DFT results

1. a-InGaZnO4, O atom (bonded to 1 In, 1 Ga and 1 Zn; to 1 In, 1 Ga and 2 Zn without the defect; 3.37 Å from the defect) at interstitial H (charge -1; as a hydroxyl; nearest metals Zn at 2.3 Å, Zn at 2.5 Å, Ga at 2.6 Å, Zn at 2.6 Å and Ga at 2.7 Å): DFT (r2SCAN) (remark: such values missed their lab check; a learned potential made the glass; metals trap two of the electrons, and in HSE06 such forms are almost never as stable as charge +1) electric quadrupole coupling constant C_Q of the O-17 nucleus 5.02 MHz, asymmetry parameter of the nuclear quadrupole interaction 0.17